Calculated properties

Compound	Space group	System	Theory	Remark	Result
PdCu5	#65	-	r2SCAN	-	minimum Cu–Cu interatomic distance 2.50 Å; shortest Pd–Cu distance 2.59 Å
K3Sm2ErS6	#12	-	HSE06	4f levels left out	calculated Eg^dir 3.56 eV
Ba3Ir4Zn2	#12	-	r2SCAN	-	stiffness coefficient c11 111 GPa; stiffness coefficient c12 35.9 GPa; stiffness coefficient c13 52.5 GPa; stiffness coefficient c22 163 GPa; stiffness coefficient c23 70.2 GPa; stiffness coefficient c33 141 GPa
UHSeS	#160	-	r2SCAN+rVV10	-	electron effective mass m* 8.20 mₑ
Ti2FePt	#123	-	r2SCAN	-	modulus of elasticity in shear 57.2 GPa; Young's modulus (Y) 154 GPa; negative ratio of transverse to axial strain 0.35; density 9.84 g/cm³; modulus of hydrostatic compression 167 GPa; Ranganathan–Ostoja-Starzewski anisotropy index 0.26
Fe4CoSi	P4/mmm	-	r2SCAN	-	stiffness coefficient c11 271 GPa; stiffness coefficient c12 155 GPa; stiffness coefficient c13 150 GPa; stiffness coefficient c33 326 GPa; stiffness coefficient c44 127 GPa; stiffness coefficient c66 151 GPa
Ca8Al2Sn	#71	-	r2SCAN	-	Al-site Vzz 1.33 ×10²¹ V/m²; EFG asymmetry (Al) 0.93; magnitude of CQ(Al) 4.72 MHz; highest-frequency Al NQR line 1.26 MHz; Sn-site Vzz 6.95 ×10²¹ V/m²; EFG asymmetry (Sn) 0.16
Mg2PtCu	#47	-	r2SCAN	-	spectral reflectance R(λ) at 450 nm 67 %; spectral reflectance R(λ) at 550 nm 74 %; spectral reflectance R(λ) at 633 nm 76 %; spectral reflectance R(λ) at 650 nm 76 %
CaLaAuSn	#216	-	r2SCAN	-	Bader partial charge averaged over Ca sites 1.38 e; Bader partial charge averaged over La sites 1.46 e; Bader partial charge averaged over Au sites -1.31 e; Bader partial charge averaged over Sn sites -1.54 e
Nb4Fe4Si7	I4/mmm	-	r2SCAN	-	shortest Fe–Si distance 2.32 Å; minimum Si–Si interatomic distance 2.38 Å; shortest Nb–Si distance 2.65 Å
MgMn3Fe3P4	#187	-	r2SCAN	-	spectral reflectance R(λ) at 450 nm 48 %; spectral reflectance R(λ) at 550 nm 52 %; spectral reflectance R(λ) at 633 nm 48 %; spectral reflectance R(λ) at 650 nm 48 %
Sc5Pd6Ag	Immm	-	r2SCAN	-	imaginary part of the interband dielectric function at 0.5 eV 98; imaginary part of the interband dielectric function at 0.75 eV 49; imaginary part of the interband dielectric function at 1 eV 25; imaginary part of the interband dielectric function at 1.25 eV 13; imaginary part of the interband dielectric function at 1.5 eV 8.7; imaginary part of the interband dielectric function at 2 eV 5.7
K2Tl2HgBr6	#12	-	r2SCAN+rVV10	-	Bader partial charge averaged over K sites 0.84 e; Bader partial charge averaged over Tl sites 0.68 e; Bader partial charge averaged over Hg sites 0.77 e; Bader partial charge averaged over Br sites -0.63 e
LaNiIrGa2	#119	-	r2SCAN	-	Ir 5d orbital occupancy per atom 8.0; EF-referenced center of mass of the occupied Ir 5d partial DOS -2.88 eV; Ga 4s orbital occupancy per atom 1.1; EF-referenced center of mass of the occupied Ga 4s partial DOS -7.04 eV; Ga 4p orbital occupancy per atom 2.3; EF-referenced center of mass of the occupied Ga 4p partial DOS -2.99 eV
BaZnO2	#33	-	r2SCAN	-	density 5.71 g/cm³
TiVCAs	P63mc	-	r2SCAN	-	ρ × λ (worst axis) 33.9 ×10⁻¹⁶ Ω m²
Y2ZrS5	#62	-	r2SCAN shifted to the HSE06 gap	-	long-wavelength refractive index 2.79; optical dielectric constant 7.81; index of refraction n for 589 nm light 3.04; optical birefringence (λ → ∞) 0.066; birefringence Δn at 589 nm 0.096; absorption threshold for vertical transitions at α = 1 μm⁻¹ 2.54 eV
Rb2LiGaSb2	#72	-	r2SCAN+rVV10	-	magnitude of CQ(Li) 0.082 MHz; highest-frequency Li NQR line 0.046 MHz; Ga-site Vzz 0.96 ×10²¹ V/m²; EFG asymmetry (Ga) 0.19; magnitude of CQ(Ga) 3.96 MHz; highest-frequency Ga NQR line 1.99 MHz
Zr3ZnGa3	#12	-	r2SCAN	-	imaginary part of the interband dielectric function at 3 eV 14; imaginary part of the interband dielectric function at 5 eV 11
PbGdCuS3	Cmcm	-	r2SCAN	-	Gd-site μ_spin magnitude (incl. SOC) 6.93 Bohr magnetons
Ba2La2Si4O13	#2	-	r2SCAN	-	formation energy from the elements -3.38 eV/atom
NaLi2YSb2	#164	-	r2SCAN	-	Na-site Vzz -0.21 ×10²¹ V/m²; EFG asymmetry (Na) 0.00; magnitude of CQ(Na) 0.530 MHz; highest-frequency Na NQR line 0.265 MHz; Li-site Vzz 0.052 ×10²¹ V/m²; EFG asymmetry (Li) 0.00
La2RhIrB2N2	#115	iridium-193 Mössbauer spectra	r2SCAN	-	Ir IS vs. Ir metal 0.85 mm/s
LaMgSn2	#123	-	r2SCAN	-	Bader partial charge averaged over La sites 1.21 e; Bader partial charge averaged over Mg sites 1.25 e; Bader partial charge averaged over Sn sites -1.23 e